Calculated properties

* PtThTe (P4/nmm, no. 129): r2SCAN net magnetization 0.00 μB per atom
* Li7Be4Si3B (P-43m, no. 215): r2SCAN formation enthalpy 0.01 eV atom⁻¹
* inverse perovskite Sc3InN: PBEsol electrical resistivity of a square nanowire 8 nm wide at room temperature 44.4 μΩ·cm
* rhombohedral BaTiO3: HSE06 calculated band-gap energy 3.96 eV; vs expt.: BaTiO3 (tetragonal perovskite): band gap 3.2 eV (approximate value)
* LiAgTe (P4/nmm, no. 129): r2SCAN+rVV10, quasi-harmonic to first order direction-averaged linear expansion coefficient αL(300 K) computed with the r2SCAN functional 34.8 ppm/K, average Grüneisen parameter at room temperature from dispersion-corrected r2SCAN 2.09, (∂P/∂T)_V at room temperature (r2SCAN) 3.81 MPa/K
* TiZnSi (P4/nmm): r2SCAN D_calc 5.39 g/cm³, energy above the convex hull of competing phases 113 meV atom⁻¹, atomization energy per atom 4.03 eV atom⁻¹, D(EF) 0.32 per eV per atom
* CsLu(CO3)2 (R-3m): HSE06 calculated band-gap energy 5.93 eV
* NaMgPO4 (I-4, no. 82): r2SCAN, of the electrons alone, at long wavelengths optical refractive index 1.474, refractive index anisotropy (Δn) 0.005